monoclinic HfO2 (space group P2_1/c, No. 14), Ni at an interstitial site (Ni_i), charge -1, spin 1/2, about C1 symmetry, nucleus: O with 1 Ni at 1.99 Å and 3 Hf at 2.12 to 2.16 Å, 1.99 Å from the atom with the most spin
functional: DD-PBE0 on HSE06 geometries
remark: this charge is never the stable one
isotropic part of the ¹⁷O hyperfine tensor: -2.90 MHz
¹⁷O dipolar hyperfine coupling T (A∥ = a_iso + 2T): -1.59 MHz
¹⁷O quadrupole coupling constant: -1.87 MHz
spin-up minus spin-down electron count in the atom's Voronoi cell: 0.005 electrons

α-quartz SiO2 (space group P3221), vacancy of O, charge +1, spin 1/2, about C1 symmetry, nucleus: O with 2 Si at 1.61 Å, 3.58 Å from the atom with the most spin
functional: hybrid DFT (HSE06)
remark: this charge is never the stable one
isotropic part of the ¹⁷O hyperfine tensor: -3.25 MHz
¹⁷O dipolar hyperfine coupling T (A∥ = a_iso + 2T): -0.68 MHz
¹⁷O quadrupole coupling constant: -5.41 MHz
quadrupolar asymmetry parameter η_Q: 0.22
spin-up minus spin-down electron count in the atom's Voronoi cell: 0.010 electrons
p-orbital spin population in the atom's PAW sphere: 0.002 electrons

alpha-Al2O3 (space group R-3c, No. 167), substitutional Ga on the Al site (Ga_Al), charge +1, spin 1/2, about C1 symmetry, nucleus: O with 4 Al at 1.89 to 2.08 Å, 2.4 Å from the atom with the most spin
functional: DD-PBE0 on HSE06 geometries
isotropic part of the ¹⁷O hyperfine tensor: -38.8 MHz
¹⁷O dipolar hyperfine coupling T (A∥ = a_iso + 2T): -46.8 MHz
¹⁷O quadrupole coupling constant: -3.25 MHz
spin-up minus spin-down electron count in the atom's Voronoi cell: 0.275 electrons

InGaZnO4 (space group P2/m), Pt on Ga's site, Ga and Zn ordered in rows, charge 0, spin 1/2, about Cs symmetry, nucleus: O with 2 Ga at 1.88 to 2.15 Å and 2 Zn at 1.99 Å, 3.61 Å from the atom with the most spin
functional: hybrid DFT (HSE06)
isotropic part of the ¹⁷O hyperfine tensor: -8.61 MHz
¹⁷O dipolar hyperfine coupling T (A∥ = a_iso + 2T): -1.34 MHz
spin-up minus spin-down electron count in the atom's Voronoi cell: 0.010 electrons
local s-channel spin population (PAW-sphere projection): 0.001 electrons
p-orbital spin population in the atom's PAW sphere: 0.006 electrons